Simulation summary

## α-Al2O3 (surface orientation (0001), no adsorbates), ordered monolayer of the thiol C6H6S (R-SH → RS* + H*, R = phenyl, H* on a surface anion), 3.41 molecules/nm², 2 per cell
rev-vdW-DF2 results
remark: not checked against measurements
energy of reaction per attached molecule starting from the unfunctionalised substrate and the gas (negative if downhill): -1.92 eV
areal reaction energy ΔE/A (uncoated surface and gas as reference, ΔE < 0 favorable): -6.6 eV/nm²

## bare Cu(111), ordered monolayer of the thiol C11H25NS (R-SH → RS* + ½ H2, R = 11-aminoundecyl), 3.64 molecules per nm², 1 per cell
BEEF-vdW on rev-vdW-DF2 geometries results
remark: not checked against measurements; without the metal adatoms that real thiolates bind
energy of reaction per attached molecule starting from the unfunctionalised substrate and the gas (negative if downhill): -1.35 eV

## bare Ru(0001) substrate, ordered monolayer of the amine C4H11N (R-NH2 → RNH2*, R = butyl), 4.54 molecules/nm², 2 per cell
BEEF-vdW on rev-vdW-DF2 geometries results
remark: not checked against measurements
energy of reaction per attached molecule starting from the unfunctionalised substrate and the gas (negative if downhill): -0.89 eV
WF of the uncoated surface: 5.23 eV

## adsorbate-free monoclinic HfO2(001) surface, ordered monolayer of the thiol C10H5F17S (R-SH → RS* + H*, R = 1H,1H,2H,2H-perfluorodecyl, H* on a surface anion), 3.79 molecules/nm², 1 per cell
BEEF-vdW on rev-vdW-DF2 geometries results
remark: not checked against measurements
energy of reaction per attached molecule starting from the unfunctionalised substrate and the gas (negative if downhill): -1.81 eV